crystal	space group	theory	magnetic moment [μB per atom]
Sc2GeO5	Pnma	HSE06	0.00
Hg2N2TaTi2	P-3m1, no. 164	r²SCAN	0.00